Calculated properties

With LAK on r2SCAN geometries, we obtain for an In atom (neighbours O at 2.08, 2.15, 2.25 and 2.30 Å; nearest metal Zn at 2.91 Å; 3.59 Å from the defect) with the most spin in its sphere at an O vacancy holding one H (charge 0; as H on metal; the missing O was bonded to 2 In and 1 Ga; nearest metals Ga at 1.7 Å, In at 2.6 Å, Ga at 2.9 Å, Zn at 3.2 Å and Ga at 3.5 Å) in underdense amorphous InGaZnO<sub>4</sub> of density 5.53 g/cm³ (remark: a learned potential made the glass; it may ionize in a larger cell; this form is never the stable one in HSE06) a N<sub>s</sub>↑ − N<sub>s</sub>↓ in the atom's PAW sphere of 0.161 electrons, a p component of the local spin magnetization in the PAW sphere of 0.054 electrons and a d spin density integrated over the atom's PAW sphere of -0.006 electrons.

With a collision-limit estimate on r2SCAN-D4//PBE0-D3(BJ), we obtain for the gas-phase reaction Ag(NH2) → Ag + NH2 (remark: not checked against measurements) an upper bound on log10(k∞/s⁻¹) at 200 °C of -3.8, an upper bound on log10(k∞/s⁻¹) at 300 °C of -0.4 and an upper bound on log10(k∞/s⁻¹) at 400 °C of 1.9.

Calculations on the reaction Zr(NMe2)4 → C8H23N4Zr* + H* (by C-H scission; Zr(NMe2)4 = tetrakis(dimethylamido)zirconium) at a full inhibitor layer of acetylacetone (enol) (bound by Hacac → C5H7O2* + ½ H2; 2.7 per nm²) on clean (110) facet of W (1.48 nm² cell, gas at 10 Pa) with transition-state theory on optB88-vdW//r2SCAN+rVV10 (remark: not checked against measurements; an unconfirmed saddle; with estimated vibrations) yield an Arrhenius activation energy at 250 °C, relative to the adsorbed state of 1.80 eV, a log k (base 10, k in s⁻¹) for the surface reaction from the adsorbed state at 250 °C of -9.4 and a decadic logarithm of the reaction probability per incident molecule at 250 °C of -20.4.

Calculations on the homogeneous gas-phase protolytic reaction between TaCl<sub>5</sub> and CH<sub>3</sub>OH producing Ta(CH<sub>3</sub>O)Cl<sub>4</sub> and HCl with r2SCAN-D4//ωB97X-D3(BJ) (remark: the same calculation in ωB97M-V missed its lab check on activation energies) yield a ΔH‡ (298 K, singlet path, vs. separated reactants) of -21.4 kJ/mol.

Calculations on an O vacancy near the interface of monoclinic HfO<sub>2</sub>(001) on amorphous SiO<sub>2</sub> (5.9 Å into the monoclinic HfO2 from interface 1, total charge 0, reaction: among the atoms of the O vacancy + H2, a step that breaks Hf-H, Hf-H and Hf-H and forms Hf-H and Hf-H) with RPBE (remark: one path at one site in one model; not checked against measurements) yield an E<sub>FS</sub> − E<sub>IS</sub> of 0.05 eV.

Calculations on the reaction SiClI2* → SiI2* + Cl* on Si-terminated tetragonal MoSi2(112) with rev-vdW-DF2 (remark: not checked against measurements; a pose with a barely broken bond is lower) yield a surface reaction energy ΔE, each adsorbate in its own cell of -0.40 eV.

Calculations on zincblende ZnO with 4.17% Ca cation substitution (stress-free, one quasi-random Zn46Ca2O48 cell) with DFT-PBEsol (remark: not checked against measurements) yield a ΔE relative to wurtzite of 16.2 meV per formula unit.

Calculations on TiCl<sub>4</sub> adsorbed on a bare ZrN(100) slab (coverage 0.73 per nm², intact) with r2SCAN+rVV10 yield a closest bonding distance of adsorbate Cl to surface Zr of 2.59 Å, a closest bonding distance of adsorbate Ti to surface N of 2.01 Å and a largest-magnitude change in Ti-Cl bond length on adsorption (signed) of 0.281 Å.

With RPBE//rev-vdW-DF2, we obtain for C<sub>2</sub>H<sub>2</sub>(ads) → 2 CH(ads) on Rh(111) with 4.0 preadsorbed C atoms per nm² (1.01 nm² cell) (remark: the barrier may be far too high, as the top wasn't joined to the reactant; any barrier to entering the layer is left out; no saddle, as the path falls straight to the products) an E<sub>a</sub>,app along the proposed path (gas-phase reactant as reference) of -1.05 eV.

With r2SCAN ΔSCF on r2SCAN+rVV10 geometries, we obtain for an O atom (bonded to Ru, and to Zr of the surface; one of 2 alike) of intact adsorbed RuO4 on hydroxylated (-111) surface of monoclinic ZrO<sub>2</sub> with 4.5 bridging OH groups per nm² (coverage 0.75 per nm²) (remark: not checked against measurements; a bond of the surface opens) an initial-state component of the O 1s binding energy shift with respect to O bound to Ru in gaseous RuO<sub>4</sub> of -1.84 eV.

With PBEsol ΔSCF on r2SCAN+rVV10 geometries, we obtain for a surface Mo atom (bonded to H, O and 10 Mo; 1.2 Å below the adsorbate-free surface's top heavy atom) beside reacted imidazole (split into C3H3N2 (on Mo) and H (on Mo)) on half-monolayer (2×1) phase of O in triply coordinated sites on Mo(110) (coverage 0.89 per nm²) (remark: its lab check passed, but had no case like this; other products may be lower) a BE(Mo 3d5/2) relative to the Fermi edge with single-line experimental calibration of 228.00 eV and a Mo 3d5/2 binding energy shift relative to the substrate peak of 0.11 eV.

Calculations on SiH<sub>4</sub> on Ge(110) whose top Ge atoms each carry one H (coverage 0.74 per nm², intact) with r2SCAN+rVV10 yield a minimum non-bonding separation of adsorbate Si from surface H of 3.01 Å and a largest-magnitude change in Si-H bond length on adsorption (signed) of 0.002 Å.

With transition-state theory on r2SCAN+rVV10, we obtain for one HCl molecule in amorphous Si<sub>40</sub>C<sub>44</sub>H<sub>60</sub> (SiC:H, [H] = 42 at.%) (at one cell's bottleneck, centred 1.55 Å from the nearest atom of the undisturbed glass, closest contact H to H 1.39 Å) (remark: not checked against measurements; the glass is a bond-switching model; for the intact gas, which may also react with the glass; uncertain by an order of magnitude or more; a real film may be far more permeable) a base-10 logarithm of the gas permeability of that cell in mol/(m·s·Pa) at 25 °C in the dilute limit of -39.5, a base-10 logarithm of the gas permeability of that cell in mol/(m·s·Pa) at 200 °C in the dilute limit of -30.7 and a base-10 logarithm of the gas permeability of that cell in mol/(m·s·Pa) at 400 °C in the dilute limit of -26.2.

With DFT (r2SCAN), we obtain for an O atom (bonded to 1 In and 2 Zn; 3.94 Å from the defect) at interstitial H (charge -1; as H on metal; nearest metals Zn at 1.7 Å, In at 1.9 Å, Zn at 2.5 Å, Zn at 3.2 Å and In at 3.3 Å) in a-In-Zn-O (cation ratio In:Zn = 1:1) (remark: not checked against measurements; a learned potential made the glass; usually not the lowest form at this charge; without the cell's charged background, about 0.2 eV higher per unit of positive charge; with the core hole its sign may differ) an O 1s binding energy shift in the initial-state approximation, relative to the O mean in the pristine film of -0.70 eV and an O 1s binding energy shift without final-state effects, relative to the same atom in the absence of the defect of 0.20 eV.

With ωB97X-D3(BJ), we obtain for gaseous SiMe(OMe)⁻ (doublet, anion of: methoxo(methyl)silicon) (remark: more diffuse functions might bind the anion more; the ion is at best metastable) a Hirshfeld partial charge on silicon of -0.34 e, a methyl ligand Hirshfeld charge q(Me) of -0.29 e, a Hirshfeld fragment charge of CH3O of -0.37 e, a Hirshfeld spin on Si of 0.79, a methyl Hirshfeld spin population of 0.10 and a Hirshfeld ρ<sub>spin</sub>(OCH₃) of 0.11.

With r2SCAN+rVV10, we obtain for a free-standing (111) slab of polar orthorhombic (Pca21) HfO<sub>2</sub> with 5 cation layers (polar axis c, with 6 H2O taken up on each face per 45 Å² cell) (remark: not checked against measurements) a mean length of the bonds from OH to its 2 coordinating metal ions at the negative polar termination of 2.13 Å, an average net Bader charge of 2-fold cation-coordinated OH at the negative polar surface of -0.68 e, a mean Bader charge of H2O bound to no cations (at the polarization's negative face) of 0.00 e, an avg. H<sub>2</sub>O–cation bond length (H<sub>2</sub>O bound to 1 cation, negative polar face) of 2.21 Å and a Bader charge averaged over H<sub>2</sub>O species bonded to 1 cation at the surface with negative bound charge of 0.01 e.

Calculations on the reaction C6H13S* + H2 → HexSH + H* at a full inhibitor layer of hexanethiol (bound by HexSH → C6H13S* + ½ H2; 5.7 per nm²) on clean (0001) facet of Ru (1.57 nm² cell, gas at 10 Pa) with transition-state theory on rev-vdW-DF2//r2SCAN+rVV10 (remark: r2SCAN+rVV10 missed its lab check on layers' densities and losses) yield a k<sub>B</sub> T² d ln k<sub>des</sub>/dT for the gaseous product at 250 °C of 1.07 eV and a log10 of the rate coefficient for desorption of the gaseous product in s⁻¹ at 250 °C of 9.1.

With HSE06 on r2SCAN+rVV10 geometries, we obtain for tetragonal (P42/nmc) ZrO<sub>2</sub>:Be with Be at a cation-site fraction of 3.12% and compensating V_O at an O-site fraction of 1.56% (clamped to the polar phase's (001) plane at -2% biaxial strain, in its own lowest orientation, one quasi-random Zr31BeO63 cell) (remark: not checked against measurements) a calculated energy gap (counting any defect levels) of 5.63 eV.

Calculations on a Si atom (bonded to 1 H at 1.46 Å, 1 O at 1.63 Å and 2 N at 1.69 to 1.82 Å; 0.7 Å into the amorphous Si3N4 from the interface) in a stack of layer of SiO<sub>2</sub> on top of Si<sub>3</sub>N<sub>4</sub> with r2SCAN ΔSCF on HSE06 geometries (remark: atoms' shifts narrowly missed their lab check; one small model of the interface; the frozen core made Si's shifts 12% too large in test molecules) yield a silicon 2p binding energy minus its average over the interior of the amorphous Si<sub>3</sub>N<sub>4</sub> layer of 0.04 eV.

Calculations on the reaction [C2H5O]* + MoF6 → F* + [C2H5O]MoF5 at a full inhibitor layer of ethanol (bound by EtOH + OH* → C2H5O* + H2O; 3.4 per nm²), less one molecule per cell, on a-SiO<sub>2</sub> (4.1 OH/nm²) (1.45 nm² cell) with optB88-vdW//r2SCAN+rVV10 (remark: not checked against measurements; one patch of a glass that a learned potential made; the slab has a lower form) yield an apparent barrier (transition state vs. separated reactants) of 0.83 eV, a transition-state energy relative to the adsorbed state of 1.26 eV, an E(adsorbed products) − E(separated reactants) of -0.97 eV and a ΔE<sub>rxn</sub> (separated reactants → separated products) of -0.41 eV.

Calculations on Zn on Al's site in α-Al2O3 (R-3c) (charge -1, no free-carrier scattering, 1e20 defects/cm³, averaged over directions) with HSE06 (partly with r2SCAN force constants) + T-matrix and Boltzmann transport (remark: the same calculation in r2SCAN missed its lab check on dopants that give free carriers; the defect's scattering is probably a little low) yield a phonon thermal conductivity at 300 K with defect-induced force-constant changes but no mass difference of 34.5 W/(m K).

Calculations on a complex of H in an interstitial position and a N antisite on the B site in hexagonal boron nitride (at the measured lattice, charge +1, C3v symmetry, local vibrational mode: the only one, mainly a stretch of N-H) with DFT (r2SCAN) yield a mode kinetic energy fraction on the defect H of 0.92, a mode kinetic energy fraction on the defect N of 0.08 and a polar angle θ of the displacement relative to c (defect H) of 0 deg.

With r2SCAN+rVV10, we obtain for a surface Si atom (bonded to 2 Si and 4 Ti; 0.1 Å below the surface's top heavy atom; one of 16 alike) of bare TiSi<sub>2</sub> (001) substrate (C54 phase) (remark: the thin slab distorts; the surface is metastable, as it has a lower form) a shortest Si–Si bond length of 2.43 Å, a max. Si-Si bond distance of 2.51 Å, a minimum Si–Ti bond length of 2.58 Å and a Si-Ti bond length (max) of 2.86 Å.

Calculations on C on O's site in rutile GeO2 (P42/mnm) with r2SCAN with HSE06 band edges (remark: the host's gap may be too narrow) yield an ε(0/-1) − E<sub>v</sub> of 2.16 eV and an E<sub>c</sub> − ε(0/-1) of 1.59 eV.